First-principles data

| Compound | Symmetry | System | Method | Remark | Result | observed |
|---|---|---|---|---|---|---|
| Y2CuSe | P21/m | neutral Y vacancy (7-fold site), 32-atom cell | HSE06 | - | electronic DOS in a window of about ±0.4 eV centered on the Fermi energy 0.506 states/eV per atom | - |
| SrZn₄Ge₃ | P4/mmm | Hf-for-Sr substitution, 25% Hf | r2SCAN+rVV10+SOC | - | electronic DOS in a window of about ±0.4 eV centered on the Fermi energy 0.231 states/eV per atom | - |
| YIn₂GaAl₃N₇ | Cm | - | vdW-DF | doubtful: it includes the strain energy of another functional's geometry | In₃GaAl₃N₇–Y₃GaAl₃N₇ mixing energy (Cm endmembers as reference) -3.708 meV per atom | - |
| SrAg₄ | I4/mmm | (100)-oriented surface, 8.6 Å film | v2-sregTM | - | electron work function 3.45 eV | - |
| Ga3Al2P5 | Imm2 | (100) surface, 5.8 Å film | PBEsol | - | VBM depth below vacuum 5.54 eV | - |
| V₂Ir₃Al | P4/mmm | (110)-oriented surface, 7.9 Å film | r2SCAN | - | electron work function 4.88 eV | - |
| TaW | P1̄ | (100)-oriented surface, 10.5 Å film | r2SCAN | - | electronic DOS in a window of about ±0.2 eV centered on the Fermi energy 0.932 states/eV per atom | - |
| K₂SCl₆ | C2/m | Bi-for-S substitution, 1 in 4 | CAM-B3LYP | doubtful | calculated width of the largest electronic gap close to E_F 3.409 eV | - |
| HfZr4CN4 | Imm2 | (010) surface, 9.1 Å film | r2SCAN+SOC | - | electronic DOS in a window of about ±0.2 eV centered on the Fermi energy 0.309 states/eV per atom | - |
| AsSBr | P21/m | Ge substituting for As, 1 in 8 | HSE06+D3(BJ) | doubtful: a missing or small moment may come from starting with too little spin, or none | calculated width of the largest electronic gap close to E_F 1.403 eV; calculated E_gap (HOMO-LUMO) 0.000 eV | undoped AsSBr (phase not stated): band gap 2.5 eV (temperature dependence of conductivity) |
| Cs₅Nb₂S₄Cl₉ | Immm | vanadium-for-Nb substitution, 1 in 4 | MACE-MPA-0 (machine-learned potential) | - | substitution energy E_sub 1.34 eV | - |
| V2FeNiSn2 | I-42d | (110) surface, 6.1 Å film | PBEsol | doubtful | net magnetization 0.23 Bohr magnetons per atom | - |
| rhombohedral LaGaO₃ | R3̄c | Ba-for-La substitution, 1 in 8 | r2SCAN | - | cell parameter a 5.550 Å; c lattice constant 13.37 Å; mean distance between the dopant and its 3 nearest neighbours 2.610 Å; relative change in volume per atom 0.842 % | - |
| CuIn₂Se₃Cl | P1 | neutral vacant Cl site, 35-atom cell, from the pure elements | SevenNet-0 (machine-learned potential) | - | E_form 2.40 eV | - |
| SrAu₂AgZn₂ | P3̄m1 | (101̄0)-oriented surface, 11.6 Å film | r2SCAN | doubtful | electronic DOS in a window of about ±0.2 eV centered on the Fermi energy 0.373 states/eV per atom | - |
| InBi | P-6m2 | Sn substituting for In, 1 in 18 | PBEsol | doubtful: the cells may differ in a second way, such as a distortion that only some of them made, so their differences needn't come from the stated change | electronic DOS in a window of about ±0.4 eV centered on the Fermi energy 0.515 states/eV per atom | - |